Calculated properties

Calculations on the reaction Mo(CH2CHCH)Cp(CO)2* → MoCp(CO)2* + CH2CHCH* on Mo(110) with optB88-vdW//rev-vdW-DF2 (remark: the same calculation in rev-vdW-DF2 missed its lab check) yield an activation energy (E_a) relative to the adsorbed reactant state of 0.45 eV.
Calculations on the reaction Rh(acac)(CO)2* → Rh(CH3C(O)CHC(CH2)O)(CO)2* + H* on Rh(111) (acac: acetylacetonate) with rev-vdW-DF2 (remark: this method missed its lab check) yield an activation energy (E_a) relative to the adsorbed reactant state of 0.35 eV and a saddle-point energy with respect to the gaseous reactant of -2.92 eV.
Calculations on *RuOF → *RuO + *F over Ru(0001) with optB88-vdW//rev-vdW-DF2 (remark: the same calculation in rev-vdW-DF2 missed its lab check) yield an activation energy (E_a) relative to the adsorbed reactant state of 0.82 eV.
Calculations on the reaction CH3* → CH2* + H* on Cu(111) with r²SCAN+rVV10//rev-vdW-DF2 (remark: the same calculation in rev-vdW-DF2 missed its lab check) yield an activation energy (E_a) relative to the adsorbed reactant state of 1.39 eV.
Calculations on the decomposition of chemisorbed or physisorbed CH2CHNH2 to surface-bound CHCHNH2 and H on Al/Ni-terminated NiAl(110) with r²SCAN+rVV10//rev-vdW-DF2 (remark: the same calculation in rev-vdW-DF2 missed its lab check) yield an activation energy (E_a) relative to the adsorbed reactant state of 0.60 eV and a saddle-point energy with respect to the gaseous reactant of -0.50 eV.
Calculations on the elementary step Al(CH3CH(CH2)CH3)Br* → Br* + Al(CH3CH(CH2)CH3)* on the Al/Sc termination of Al3Sc(111) with r²SCAN+rVV10//rev-vdW-DF2 (remark: the same calculation in rev-vdW-DF2 missed its lab check) yield an activation energy (E_a) relative to the adsorbed reactant state of 0.10 eV.
With r²SCAN+rVV10//rev-vdW-DF2, we obtain for the reaction Mo(cyclo[CCHCHCHCHCH])(C6H6)* → Mo(C6H6)* + cyclo[CCHCHCHCHCH]* on Si-terminated hexagonal MoSi2(10-11) (remark: the same calculation in rev-vdW-DF2 missed its lab check) an activation energy (E_a) relative to the adsorbed reactant state of 0.05 eV.
With RPBE//rev-vdW-DF2, we obtain for the reaction CH3CHOH* → CH2CHOH* + H* on W(110) an activation energy (E_a) relative to the adsorbed reactant state of 0.49 eV.
Calculations on loss of a C atom from CCHCH2CCCHCHC* to the Ir(111) surface, leaving CHCHCCCH2CHC* + C* with optB88-vdW//rev-vdW-DF2 (remark: the same calculation in rev-vdW-DF2 missed its lab check) yield an activation energy (E_a) relative to the adsorbed reactant state of 1.75 eV.
Calculations on the reaction Si2H6* → 2 SiH3* on Si-terminated C54-TiSi2(111) precovered with 4.4 CH3CH(CH3)O per nm² (1.36 nm² surface supercell) with r²SCAN+rVV10//rev-vdW-DF2 (remark: the same calculation in rev-vdW-DF2 missed its lab check on clean surfaces' barriers; the surface itself rearranges; the layer rearranges into a lower form than its reference; an adsorbed state may be short-lived; the layer has a lower arrangement that the search missed; counts from the reactant's rearranged layer; the top may be too high, as its layer is in a higher form than the reactant's; the search may have missed a lower arrangement of the layer; only an estimate, as no saddle converged) yield an activation energy (E_a) relative to the adsorbed reactant state of 1.20 eV.